First-principles data

r2SCAN+rVV10 run on C16H19NO [P-1] finished: heat of formation = -0.1 eV/atom
r2SCAN+rVV10 run on C6H16F6N2OTi [P-1] finished: heat of formation = -1.0 eV/atom
DFT-r2SCAN run on K2TiSi3O9 [R3] finished: heat of formation = -3.0 eV/atom; vs experiment: K2TiSi3O9 (wadeite, P63/m): formation enthalpy -4395.1 kJ/mol (298 K, drop-solution calorimetry)
DFT-r2SCAN run on plutonium tantalum oxide PuTa4O12 [I4/mmm] finished: heat of formation = -3.1 eV/atom